DFT results

- Cu3Ga3Zn (R3m): DFT (r2SCAN) vF (rms) 11.26 10⁵ m/s, plasma frequency along the a axis 7.86 eV, plasma frequency ωp along b 7.86 eV, plasma energy along the c direction 7.66 eV
- ordered Mg0.25Cd0.75Ag (Im-3m): DFT (r2SCAN) vF (rms) 14.18 10⁵ m/s
- Na6NiSi2 (P-3m1): DFT (r2SCAN) vF (rms) 7.39 10⁵ m/s, ratio of the second-smallest to the smallest plasma frequency 1.5
- Nb3O8Sn (Pmmm): DFT (r2SCAN) vF (rms) 4.40 10⁵ m/s
- Hf3ZrN4 (P63/mmc): DFT (r2SCAN) vF (rms) 5.89 10⁵ m/s, plasma frequency along the a axis 3.80 eV, plasma frequency ωp along b 3.80 eV, plasma energy along the c direction 4.24 eV
- Heusler LiAg2Sn (Fm-3m): DFT (r2SCAN) vF (rms) 12.53 10⁵ m/s, plasma frequency along the a axis 7.19 eV, plasma frequency ωp along b 7.19 eV, plasma energy along the c direction 7.19 eV
- Cu3Sn (I4/mmm): DFT (r2SCAN) vF (rms) 11.14 10⁵ m/s, plasma frequency along the a axis 7.70 eV, plasma frequency ωp along b 7.70 eV, plasma energy along the c direction 7.46 eV
- Cu2GaAl3 (P-4m2): DFT (r2SCAN) vF (rms) 12.06 10⁵ m/s, plasma frequency along the a axis 8.16 eV, plasma frequency ωp along b 8.16 eV, plasma energy along the c direction 7.65 eV
- PSc2Se (P4/mmm): DFT (r2SCAN) vF (rms) 7.00 10⁵ m/s, plasma frequency along the a axis 4.79 eV, plasma frequency ωp along b 4.79 eV, plasma energy along the c direction 4.96 eV
- S3Sc3Se (Cc): DFT (r2SCAN) vF (rms) 4.46 10⁵ m/s, plasma frequency along the a axis 3.26 eV, plasma frequency ωp along b 2.66 eV, plasma energy along the c direction 3.05 eV
- LiGa2F6 (P42/mnm): DFT (r2SCAN) vF (rms) 5.28 10⁵ m/s, plasma frequency along the a axis 3.18 eV, plasma frequency ωp along b 3.18 eV, plasma energy along the c direction 2.42 eV
- Pt2Si (P63/mmc): DFT (r2SCAN) vF (rms) 6.19 10⁵ m/s, plasma frequency along the a axis 5.45 eV, plasma frequency ωp along b 5.45 eV, plasma energy along the c direction 4.72 eV
- NaS3Y2 (P63/mmc): DFT (r2SCAN) vF (rms) 6.27 10⁵ m/s, plasma frequency along the a axis 3.93 eV, plasma frequency ωp along b 3.93 eV, plasma energy along the c direction 0.96 eV
- Au6CaY2 (I4/mmm): DFT (r2SCAN) vF (rms) 6.35 10⁵ m/s, plasma frequency along the a axis 4.37 eV, plasma frequency ωp along b 4.37 eV, plasma energy along the c direction 3.67 eV
- MgZn3 (Pm-3m): DFT (r2SCAN) vF (rms) 14.04 10⁵ m/s, plasma frequency along the a axis 9.84 eV, plasma frequency ωp along b 9.84 eV, plasma energy along the c direction 9.84 eV
- ordered Ta0.5Nb0.5C (R-3m): DFT (r2SCAN) vF (rms) 8.14 10⁵ m/s, plasma frequency along the a axis 7.34 eV, plasma frequency ωp along b 7.34 eV, plasma energy along the c direction 6.63 eV
- CrRu (Pmma): DFT (r2SCAN) vF (rms) 2.58 10⁵ m/s
- NiB (Cmcm): DFT (r2SCAN) vF (rms) 5.47 10⁵ m/s, plasma frequency along the a axis 4.30 eV, plasma frequency ωp along b 5.14 eV, plasma energy along the c direction 5.72 eV
- NbF3 (Pm-3m): DFT (r2SCAN) vF (rms) 3.08 10⁵ m/s
- Ge6La2Ni (Cmce): DFT (r2SCAN) vF (rms) 3.70 10⁵ m/s, ratio of the second-smallest to the smallest plasma frequency 1.5
- Mg2Ni2Ti (P-3m1): DFT (r2SCAN) vF (rms) 3.90 10⁵ m/s, plasma frequency along the a axis 4.90 eV, plasma frequency ωp along b 4.90 eV, plasma energy along the c direction 3.68 eV
- L12 Al3Sc: DFT (r2SCAN) vF (rms) 8.86 10⁵ m/s, plasma frequency along the a axis 5.94 eV, plasma frequency ωp along b 5.94 eV, plasma energy along the c direction 5.94 eV
- GeTa2 (Pnma): DFT (r2SCAN) vF (rms) 4.62 10⁵ m/s
- C3TaV5 (C2/m): DFT (r2SCAN) vF (rms) 2.94 10⁵ m/s, plasma frequency along the a axis 3.28 eV, plasma frequency ωp along b 3.85 eV, plasma energy along the c direction 3.40 eV